Calculated properties

When an O atom (bonded to 3 In and 1 Zn; 2.79 Å from the defect) at an O vacancy (charge 0; the missing O was bonded to 4 In; nearest metals In at 2.0 Å, In at 2.1 Å, In at 2.5 Å, In at 2.5 Å and Ga at 3.5 Å) in low-density non-crystalline InGaZnO4 (mass density 5.53 g/cm³) is calculated with HSE06 on r2SCAN geometries (remark: such values missed their lab check; a learned potential made the glass), the oxygen-17 quadrupolar coupling C_Q is -1.63 MHz.